Computed values

With RPBE ΔSCF on r2SCAN+rVV10 geometries, we obtain for a surface Pd atom (bonded to 9 Pd, and to C and W of the adsorbate; level with the adsorbate-free surface's top heavy atom) beside reacted W(CO)6 (split into C5O5W (on Pd) and CO (on Pd)) on bare Pd(111) (coverage 0.95 per nm²) (remark: its lab check passed, but had no case like this; other products may be lower) a Pd 3d5/2 BE (vs. E_F, one-point calibration to experiment) of 335.76 eV and a ΔE_B(Pd 3d5/2) relative to the substrate line of 0.68 eV.